formula  symmetry  functional  result
W3Mn20C6  R-3m  r2SCAN  formation energy 0.1 eV per atom
Ni3V2O8  Cmce  r2SCAN+U+rVV10  formation energy -1.9 eV per atom
Zr4Re2N  Fd-3m  r2SCAN  formation energy -0.7 eV per atom
Lu2WO6  P2/c  perturbation theory (r2SCAN)  electronic permittivity, as AMSET was given it 4.7
Fe8Ga  I4/mmm  r2SCAN, from the optical spectrum  plasma energy of the free electrons 5.50 eV
CaSc2O4  Pnma  G0W0@r2SCAN, before the exciton  calculated band gap by G0W0, before the exciton 6.08 eV
Ca3Zn3Ga2  Cmcm  r2SCAN  shear modulus 29 GPa; Young's modulus 73 GPa
ScGa  Pm-3m  r2SCAN  shear modulus 36 GPa; Young's modulus 94 GPa